Formula & Symmetry & Functional & Remark & Energy relative to the Ima2 order [meV/atom] \\
\hline
InGaSeTe & #69 & LDA & doubtful: it includes the strain energy of another functional's geometry & 4.691 \\